Computed values

## CsAsS3 [Immm]
PET-MAD-S 1.6 (machine-learned potential) results
volume per atom: 32 Å³ per atom

## PdAuAl2 [P-3m1]
HSE06 results
remark: doubtful: it includes the strain energy of another functional's geometry
formation energy per atom: -0.6 eV per atom

## MoAs [P63/mmc]
r2SCAN results
bulk modulus B: 192 GPa

## arsenic trichloride [R-3], at 8 GPa
HSE06+D3 results
remark: without LO-TO splitting
top zone-centre optical mode: 400 cm-1

## HfCrAu6 [P4/mmm]
PBEsol results
remark: not the ground state
formation energy per atom: -0.1 eV per atom

## La2Pd2Cd [P4/mbm]
r2SCAN results
calculated density: 8.091 g cm⁻³
mean nearest-neighbor separation: 2.942 Å
unit-cell parameter a: 7.903 Å
unit cell dimension c: 3.963 Å
avg. NN distance at the Cd site (4 neighbors): 3.115 Å

## K7In5Sb4O16 [P2]
r2SCAN results
calculated band gap: 0.8 eV

## Hf3Pb3C4Ge2 [Pmm2]
PBEsol results
calculated density: 9.250 g cm⁻³
mean nearest-neighbor separation: 2.316 Å
unit-cell parameter a: 3.584 Å
b lattice parameter: 3.649 Å
unit cell dimension c: 18.54 Å
mean first-shell distance at the Hf site: 2.354 Å